| compound | space group | method | result |
|---|---|---|---|
| ordered NbAl2.5Ga0.5 | C222 | MACE-MPA-0 (machine-learned potential) | Voigt–Reuss–Hill shear modulus 112.1 GPa; E_VRH 272.7 GPa; highest phonon frequency at q = 0 for the cell used in the calculation 360.7 cm-1; energy relative to the composition-weighted average of NbGa3 and NbAl3 in their I4/mmm forms -4.724 meV/atom; Poisson's ratio from the Hill-averaged bulk and shear moduli 0.217; polycrystalline P-wave velocity 7.689 km/s |
| AlGa3Sb4 | P-43m | DFT-PBE | Voigt–Reuss–Hill shear modulus 28.83 GPa; E_VRH 71.78 GPa; energy relative to the composition-weighted average of GaSb and AlSb in their F-43m forms 2.765 meV/atom |
| ordered CdTe0.25S0.75 | P-43m | PET-OMat-S (machine-learned potential) | Voigt–Reuss–Hill shear modulus 15.38 GPa; E_VRH 41.61 GPa; energy relative to the composition-weighted average of CdTe and CdS in their F-43m forms 28.61 meV/atom; Poisson's ratio from the Hill-averaged bulk and shear moduli 0.353; polycrystalline P-wave velocity 3.716 km/s; isotropic aggregate V_S 1.772 km/s |
| ordered InP0.5As0.5 | P-4m2 | SevenNet-0 (machine-learned potential) | Voigt–Reuss–Hill shear modulus 22.10 GPa; E_VRH 57.81 GPa; c11 85.06 GPa; c12 32.13 GPa; c13 37.58 GPa; c33 68.31 GPa |
| ThAs | Pm-3m | PET-MAD-S 1.6 (machine-learned potential) | Voigt–Reuss–Hill shear modulus 14.47 GPa; E_VRH 41.05 GPa; c11 156.8 GPa; c12 47.19 GPa; c44 3.18 GPa; Poisson's ratio from the Hill-averaged bulk and shear moduli 0.418 |
| Al3Ga2InAs3P3 | P1 | GFN1-xTB (tight binding) | Voigt–Reuss–Hill shear modulus 26.84 GPa; E_VRH 70.58 GPa; highest phonon frequency at q = 0 for the cell used in the calculation 401.8 cm-1; Poisson's ratio from the Hill-averaged bulk and shear moduli 0.315; calculated Vickers hardness (empirical relation) 4.052 GPa; polycrystalline P-wave velocity 4.990 km/s |
| In2Ga3AlAsP5 | Cm | MACE-MPA-0 (machine-learned potential) | Voigt–Reuss–Hill shear modulus 35.74 GPa; E_VRH 92.46 GPa; highest phonon frequency at q = 0 for the cell used in the calculation 408.4 cm-1; energy relative to the composition-weighted average of In2Ga3AlP6 and In2Ga3AlAs6 in their Cm forms 6.016 meV/atom; Poisson's ratio from the Hill-averaged bulk and shear moduli 0.293; calculated Vickers hardness (empirical relation) 5.397 GPa |
| ordered Ba0.5Sr0.5F2 | Pmn21 | PET-MAD-S 1.6 (machine-learned potential) | Voigt–Reuss–Hill shear modulus 23.16 GPa; E_VRH 61.53 GPa; Poisson's ratio from the Hill-averaged bulk and shear moduli 0.329; polycrystalline P-wave velocity 4.223 km/s; isotropic aggregate V_S 2.134 km/s; θ_D from elastic constants 280.5 K |
| ZnSiN2 | P3m1 | PET-MAD-S 1.6 (machine-learned potential) | Voigt–Reuss–Hill shear modulus 103.9 GPa; E_VRH 262.3 GPa; c11 335.0 GPa; c12 122.2 GPa; c13 85.27 GPa; c33 403.2 GPa |
| NiFeSi2 | P21 | PET-OMat-S (machine-learned potential) | Voigt–Reuss–Hill shear modulus 109.6 GPa; E_VRH 279.4 GPa; Poisson's ratio from the Hill-averaged bulk and shear moduli 0.274; polycrystalline P-wave velocity 7.410 km/s; isotropic aggregate V_S 4.133 km/s; θ_D from elastic constants 615.3 K |
| Hg4SeS3 | P-43m | PET-MAD-S 1.6 (machine-learned potential) | Voigt–Reuss–Hill shear modulus 12.52 GPa; E_VRH 34.76 GPa; energy relative to the composition-weighted average of HgSe and HgS in their F-43m forms 3.914 meV/atom; Poisson's ratio from the Hill-averaged bulk and shear moduli 0.388; polycrystalline P-wave velocity 3.017 km/s; isotropic aggregate V_S 1.291 km/s |
| PdPt5ZnAl | I212121 | PET-OMat-S (machine-learned potential) | Voigt–Reuss–Hill shear modulus 60.71 GPa; E_VRH 164.9 GPa; highest phonon frequency at q = 0 for the cell used in the calculation 231.2 cm-1; energy relative to the composition-weighted average of Pt6ZnAl and Pd6ZnAl in their P4/mmm forms -5.547 meV/atom; Poisson's ratio from the Hill-averaged bulk and shear moduli 0.358; polycrystalline P-wave velocity 4.115 km/s |
| ordered Al0.25In0.75P0.5As0.5 | Pm | DFT-PBEsol | Voigt–Reuss–Hill shear modulus 32.14 GPa; E_VRH 82.81 GPa; energy relative to the composition-weighted average of In2PAs and Al2PAs in their Pmn21 forms 5.283 meV/atom |
| AlInGa2Zn2O8 | C2/m | DFT-PBEsol | Voigt–Reuss–Hill shear modulus 79.75 GPa; E_VRH 207.8 GPa; highest phonon frequency at q = 0 for the cell used in the calculation 662.8 cm-1; energy relative to the composition-weighted average of InGaZnO4 and AlGaZnO4 in their Imma forms 15.39 meV/atom; Poisson's ratio from the Hill-averaged bulk and shear moduli 0.303; polycrystalline P-wave velocity 6.880 km/s |
| Ti4Ta2NbMoC8 | Pm | PET-OMAD-S (machine-learned potential) | Voigt–Reuss–Hill shear modulus 158.9 GPa; E_VRH 396.9 GPa; highest phonon frequency at q = 0 for the cell used in the calculation 713.2 cm-1; energy relative to the composition-weighted average of Ti2TaNbC4 and Ti2TaMoC4 in their R3m forms 2.159 meV/atom; Poisson's ratio from the Hill-averaged bulk and shear moduli 0.249; polycrystalline P-wave velocity 7.513 km/s |
| SnCdPAs | R3m | PET-OMat-S (machine-learned potential) | Voigt–Reuss–Hill shear modulus 13.77 GPa; E_VRH 37.59 GPa; c11 67.09 GPa; c12 45.63 GPa; c13 28.45 GPa; c33 77.98 GPa |
| ordered In0.4Ga0.2Al0.4As | R3m | PET-OMAD-S (machine-learned potential) | Voigt–Reuss–Hill shear modulus 29.90 GPa; E_VRH 76.93 GPa; c11 105.6 GPa; c12 39.84 GPa; c13 33.07 GPa; c33 117.3 GPa |
| HfZrCl8 | P2 | PET-MAD-S 1.6+D3(BJ) (machine-learned potential) | Voigt–Reuss–Hill shear modulus 7.95 GPa; E_VRH 19.64 GPa; Poisson's ratio from the Hill-averaged bulk and shear moduli 0.235 |
| ordered AlAs0.75P0.25 | Pm-3m | PET-OMat-S (machine-learned potential) | Voigt–Reuss–Hill shear modulus 43.16 GPa; E_VRH 110.7 GPa; highest phonon frequency at q = 0 for the cell used in the calculation 235.9 cm-1; energy relative to the composition-weighted average of AlAs and AlP in their Fm-3m forms 13.45 meV/atom; Poisson's ratio from the Hill-averaged bulk and shear moduli 0.282; polycrystalline P-wave velocity 5.832 km/s |
| BiSbTe3 | P2/m | PET-OMat-S+D3(BJ) (machine-learned potential) | Voigt–Reuss–Hill shear modulus 16.42 GPa; E_VRH 42.77 GPa; Poisson's ratio from the Hill-averaged bulk and shear moduli 0.302 |
| ordered CdS0.5Te0.5 | P3m1 | Stillinger-Weber (force field) | Voigt–Reuss–Hill shear modulus 26.18 GPa; E_VRH 66.60 GPa; c11 81.09 GPa; c12 31.33 GPa; c13 29.95 GPa; c33 94.61 GPa |
| MgZnSc2Al2O8 | Imm2 | SevenNet-l3i5 (machine-learned potential) | Voigt–Reuss–Hill shear modulus 77.71 GPa; E_VRH 200.8 GPa; highest phonon frequency at q = 0 for the cell used in the calculation 656.5 cm-1; energy relative to the composition-weighted average of MgZnAl4O8 and MgZnSc4O8 in their F-43m forms 50.54 meV/atom; Poisson's ratio from the Hill-averaged bulk and shear moduli 0.292; polycrystalline P-wave velocity 8.239 km/s |
| MoW6 | C2/m | PET-OMat-S (machine-learned potential) | Voigt–Reuss–Hill shear modulus 139.2 GPa; E_VRH 359.5 GPa; Poisson's ratio from the Hill-averaged bulk and shear moduli 0.291; polycrystalline P-wave velocity 5.175 km/s; isotropic aggregate V_S 2.808 km/s; θ_D from elastic constants 369.3 K |
| ordered Sn0.1Si0.4Ge0.5 | I-4 | DFT (LDA) | Voigt–Reuss–Hill shear modulus 53.04 GPa; E_VRH 130.1 GPa; c11 140.4 GPa; c12 43.52 GPa |